Relaxed structures from a DFT study of V at the coincidence interface of Ru(0001) with β-Si3N4(0001)

They can include metastable forms and reference structures, such as a clean host or a free molecule. Learned potentials proposed many of the starting structures, and made any amorphous part.

A slab (N96Ru150Si72V), relaxed in r2SCAN with the first 67 atoms held:
319
Lattice="13.5215 0 0 -6.7608 11.71 0 0 0 35.77" pbc="T T F"
N 11.282 1.07 15.294
N 2.063 1.39 15.295
N 6.953 1.432 15.294
N 4.525 4.998 15.295
N 0.169 5.326 15.295
N 8.827 5.316 15.28
N -2.257 8.893 15.28
N 2.044 9.211 15.294
N 6.948 9.215 15.28
Si 5.221 1.648 15.429
Si -1.186 2.462 15.429
Si 9.543 3.704 15.356
Si -1.563 5.524 15.421
Si 5.563 6.399 15.421
Si 2.723 7.604 15.429
Si 5.194 9.401 15.356
Si -1.219 10.318 15.356
Si -4.003 11.5 15.421
N 4.496 0.027 15.486
N -2.228 3.9 15.486
N 4.488 7.787 15.486
N 9.013 0.001 16.692
Si 10.805 0.17 16.692
Si 7.971 1.469 16.692
N 8.974 2.833 16.679
N 2.252 3.904 16.69
Si 8.375 6.158 16.708
N -4.508 7.808 16.66
Si -2.761 8.08 16.708
Si 7.904 9.185 16.708
Si 1.502 10.075 16.692
N -0.181 10.261 16.679
N 4.724 10.329 16.679
Si 1.597 2.174 16.758
N -0.166 2.264 16.848
N 4.882 2.631 16.848
Si 4.079 4.202 16.758
Si 1.082 5.337 16.758
N 2.041 6.818 16.848
N -2.109 6.414 16.856
N 6.606 6.427 16.856
N -4.501 10.583 16.856
Ru -3.128 5.488 18.645
Ru 6.313 7.772 18.645
Ru -3.189 10.163 18.645
Ru 2.24 0.791 18.666
Ru -0.457 0.888 18.69
Ru 6.22 3.066 18.69
Ru 9.002 3.11 18.708
Ru 4.955 5.45 18.666
Ru 7.588 5.405 18.734
Ru -0.438 5.472 18.666
Ru -1.716 7.775 18.734
Ru 0.995 7.76 18.69
Ru -0.434 10.147 18.708
Ru -5.877 10.243 18.734
Ru 4.95 10.166 18.708
Ru 4.944 0.763 18.763
Ru 3.578 3.05 18.85
Ru -1.814 3.144 18.763
Ru 0.849 3.183 18.85
Ru 2.329 5.48 18.85
Ru -4.508 7.808 18.815
Ru 3.627 7.806 18.763
Ru 7.614 0.785 18.866
Ru 10.392 0.82 18.866
Ru 2.272 10.108 18.866
N 4.504 0.002 6.499
N -2.253 3.906 6.499
N 4.506 7.806 6.499
N 11.256 1.063 6.699
N 2.05 1.436 6.705
N 6.972 1.413 6.699
N 4.492 4.963 6.705
N 0.216 5.314 6.705
N 8.81 5.338 6.693
N -2.267 8.867 6.693
N 2.051 9.238 6.699
N 6.976 9.219 6.693
Si 2.809 0.046 6.944
Si 5.39 1.449 6.945
Si 12.079 2.415 6.945
Si 9.57 3.948 6.933
Si -1.367 5.352 6.944
Si 5.316 6.315 6.944
Si 2.81 7.849 6.945
Si 5.393 9.256 6.933
Si -1.444 10.22 6.933
Si 10.762 0.187 8.049
Si 7.978 1.423 8.049
Si 8.298 6.202 8.045
Si -2.76 7.992 8.045
Si 7.98 9.23 8.045
Si 1.539 10.103 8.049
N 9.013 0.001 8.076
Si 1.538 2.298 8.057
N 9.059 2.851 8.139
N 2.252 3.905 8.085
Si 4.001 4.089 8.057
Si 1.219 5.326 8.057
N -4.508 7.808 8.07
N 4.697 10.246 8.139
N -0.239 10.326 8.139
N 4.696 2.439 8.154
N -0.238 2.521 8.154
N -2.063 6.343 8.15
N 6.522 6.423 8.15
N 2.3 6.753 8.154
N -4.462 10.658 8.15
N 4.505 0.001 9.552
N 11.294 1.003 9.568
N 1.978 1.429 9.575
N 7.005 1.476 9.568
Si 5.248 1.623 9.623
Si -1.221 2.451 9.623
Si 9.491 3.737 9.606
N -2.255 3.905 9.552
N 4.533 4.905 9.575
N 8.739 5.333 9.562
N 0.246 5.38 9.575
Si -1.512 5.526 9.62
Si 5.539 6.354 9.62
Si 2.731 7.639 9.623
N 4.507 7.807 9.552
N -2.228 8.808 9.562
N 1.98 9.235 9.568
N 7.007 9.283 9.562
Si 5.249 9.43 9.606
Si -1.222 10.257 9.606
Si -4.031 11.544 9.62
N 9.013 0.001 11.018
Si 10.769 0.186 11.004
Si 7.976 1.429 11.004
Si 1.534 2.293 11.013
N -0.229 2.47 11.049
N 4.736 2.473 11.049
N 9.012 2.868 11.026
N 2.252 3.905 11.024
Si 4.007 4.088 11.013
Si 1.216 5.333 11.013
Si 8.294 6.198 10.998
N -2.024 6.376 11.046
N 6.531 6.372 11.046
N 2.251 6.771 11.049
N -4.508 7.808 11.004
Si -2.754 7.99 10.998
Si 7.979 9.236 10.998
Si 1.534 10.099 11.004
N -0.229 10.277 11.026
N 4.736 10.279 11.026
N -4.511 10.675 11.046
N 11.289 1.031 12.449
N 6.984 1.457 12.449
N 8.771 5.327 12.44
N -2.239 8.838 12.44
N 2.007 9.226 12.449
N 6.986 9.258 12.44
N 4.503 0.003 12.497
N 2.009 1.422 12.458
Si 5.223 1.619 12.5
Si -1.212 2.475 12.5
Si 9.512 3.72 12.467
N -2.252 3.907 12.496
N 4.524 4.935 12.458
N 0.224 5.357 12.458
Si -1.535 5.52 12.496
Si 5.546 6.377 12.496
Si 2.747 7.62 12.5
N 4.506 7.804 12.497
Si 5.224 9.419 12.467
Si -1.218 10.284 12.467
Si -4.014 11.527 12.496
N 9.013 0.001 13.916
Si 10.776 0.182 13.882
Si 7.975 1.437 13.882
Si 1.538 2.287 13.895
N -0.219 2.464 13.943
N 4.735 2.485 13.943
N 9.019 2.868 13.893
N 2.252 3.905 13.923
Si 4.011 4.094 13.895
Si 1.209 5.333 13.895
Si 8.296 6.196 13.872
N -2.031 6.381 13.939
N 6.539 6.376 13.939
N 2.241 6.765 13.943
N -4.508 7.808 13.895
Si -2.754 7.993 13.872
Si 7.975 9.235 13.872
Si 1.528 10.094 13.882
N -0.233 10.283 13.894
N 4.732 10.273 13.893
N -4.511 10.667 13.939
Ru 0.915 1.539 20.813
Ru 3.589 1.503 20.829
Ru 6.286 1.566 20.815
Ru 11.731 1.576 20.82
Ru -0.495 3.943 20.827
Ru 4.968 3.925 20.807
Ru 7.648 3.888 20.795
Ru 10.34 3.919 20.768
Ru 0.873 6.242 20.806
Ru 9.007 6.202 20.79
Ru 3.661 6.261 20.828
Ru -3.118 8.603 20.79
Ru -0.434 8.584 20.794
Ru 2.26 8.563 20.816
Ru 4.986 8.6 20.769
Ru 7.626 8.61 20.79
Ru -1.807 10.896 20.767
Ru 6.304 10.944 20.797
Ru 8.992 1.58 20.888
Ru 2.252 3.901 20.854
Ru -1.828 6.234 20.87
Ru 6.312 6.27 20.872
Ru -4.49 10.912 20.868
Ru 0.894 10.899 20.887
Ru 3.634 10.936 20.889
Ru 2.249 0.777 22.95
Ru 13.066 0.784 22.95
Ru -0.456 5.474 22.942
Ru 2.256 5.483 22.946
Ru 4.963 5.465 22.945
Ru 7.665 5.462 22.94
Ru 10.349 5.46 22.945
Ru -1.802 7.811 22.938
Ru 6.312 7.826 22.949
Ru -3.142 10.139 22.944
Ru 7.655 10.149 22.947
Ru 4.962 0.765 22.963
Ru 7.645 0.778 22.957
Ru 10.368 0.8 22.964
Ru 0.884 3.118 22.956
Ru 3.616 3.111 22.95
Ru 6.306 3.119 22.954
Ru 9.012 3.144 22.955
Ru 11.7 3.128 22.971
Ru 0.906 7.809 22.951
Ru 3.616 7.819 22.963
Ru 9.013 7.807 22.957
Ru -0.472 10.14 22.952
Ru 2.263 10.139 22.955
Ru 4.977 10.14 22.961
Ru 0.908 1.563 25.122
Ru 3.602 1.559 25.112
Ru 6.306 1.564 25.113
Ru 9.011 1.561 25.117
Ru 11.718 1.562 25.126
Ru -0.452 3.905 25.095
Ru 2.253 3.903 25.093
Ru 4.954 3.903 25.112
Ru 7.658 3.905 25.108
Ru 10.36 3.907 25.116
Ru -1.808 6.245 25.114
Ru 0.9 6.241 25.11
Ru 3.607 6.24 25.108
Ru 6.31 6.246 25.115
Ru 9.009 6.243 25.101
Ru -3.155 8.583 25.1
Ru -0.453 8.584 25.105
Ru 2.251 8.579 25.113
Ru 4.96 8.586 25.117
Ru 7.662 8.586 25.106
Ru -4.506 10.923 25.102
Ru -1.805 10.922 25.111
Ru 0.9 10.925 25.114
Ru 3.603 10.927 25.102
Ru 6.311 10.923 25.12
Ru -0.449 0.778 27.233
Ru 2.255 0.768 27.226
Ru 4.96 0.776 27.25
Ru 7.656 0.778 27.24
Ru 10.364 0.768 27.231
Ru -1.798 3.127 27.239
Ru 0.89 3.127 27.229
Ru 3.604 3.118 27.237
Ru 9.01 3.121 27.238
Ru -0.452 5.469 27.238
Ru 2.255 5.466 27.239
Ru 4.955 5.461 27.239
Ru 7.663 5.463 27.242
Ru 10.36 5.469 27.241
Ru -1.807 7.805 27.241
Ru 6.311 7.805 27.238
Ru -5.85 10.146 27.228
Ru -3.153 10.139 27.243
Ru -0.452 10.144 27.243
Ru 2.247 10.142 27.243
Ru 4.949 10.151 27.23
Ru 6.307 3.12 27.252
Ru 0.898 7.802 27.25
Ru 3.604 7.798 27.251
Ru 9.014 7.798 27.252
Ru 3.608 1.559 29.292
Ru 6.309 1.562 29.294
Ru 9.008 1.56 29.292
Ru -0.452 3.924 29.299
Ru 2.256 3.899 29.284
Ru 4.953 3.896 29.288
Ru 7.661 3.9 29.287
Ru 10.359 3.902 29.291
Ru -1.801 6.236 29.293
Ru 0.902 6.235 29.289
Ru 3.606 6.24 29.292
Ru 6.307 6.24 29.292
Ru 9.011 6.24 29.294
Ru -3.16 8.586 29.29
Ru -0.454 8.585 29.29
Ru 2.254 8.584 29.288
Ru 4.964 8.578 29.294
Ru 7.656 8.577 29.294
Ru -4.486 10.918 29.304
Ru -1.813 10.923 29.288
Ru 0.908 10.927 29.289
Ru 3.58 10.917 29.3
Ru 0.971 1.6 29.356
Ru 11.645 1.599 29.355
Ru 6.31 10.835 29.355
V 13.07 0.773 30.923
